Computed values

Task: estimate the PBEsol result for rock-salt CaSe [Fm-3m].
Answer: lattice thermal conductivity at 300 K, averaged over x, y and z 15.15 W/(m K) and κ_l,avg (300 K, no isotope scattering) 16.48 W/(m K)

Measurements on unstrained ZnO (wurtzite, P63mc) find an electron mass of 0.27 m_e.
Task: estimate the PBE result for wurtzite ZnO [P63mc] (-2.25% biaxial strain in the (0001) plane, other dimensions held).
Answer: electron effective mass m* 0.15 m_0

When BP (F-43m) is measured, the electron mass is 0.67 m_e (zincblende, 300 K).
Task: estimate the r²SCAN result for zinc-blende BP [F-43m].
Answer: electron effective mass m* 0.31 m_0

Task: estimate the PET-OMAD-S (machine-learned potential) result for RhIrAl₂ [P4/mmm].
Answer: elastic stiffness c44 121.6 GPa, ν_H 0.281, speed of sound (longitudinal, polycrystalline) 5.661 km/s, S-wave velocity of the polycrystalline material 3.126 km/s and Debye temperature (elastic) 438.6 K